4H-SiC (P63mc), H on C's site, 4H polytype, quasi-cubic (k) C site, charge -1, H relaxed off the site / r²SCAN / shortest H–Si distance among the neighbors of H and of its initial site: 1.54 Å / H–Si distance for the 2nd nearest Si atom among the neighbors of H and of its initial site: 1.67 Å / interatomic distance from H to its 3rd nearest Si among the neighbours of H and of its original site: 2.36 Å / shortest H–C distance among the neighbors of H and of its initial site: 2.45 Å / H–Si distance (4th nearest Si among the neighbors of H and of its original site): 2.53 Å